The band of the symmetric Si-C stretch of CH3 bonded to Si (one mode per cell) at the reacting site after the step O-H* + SiMe3(NMe2) → O-SiMe3* + HNMe2 on α-cristobalite SiO2(101) with OSi(CH3)3 and OH surface densities of 2.4 and 2.4 nm⁻², respectively (1.6 nm² supercell) was studied in rev-vdW-DF2 (remark: such values missed their lab check in r2SCAN+rVV10; one of several forms of this termination; the product may have lower forms; less sure, as it couples to atoms that were held), where its harmonic vibrational wavenumber ν̃ equals 585 1/cm.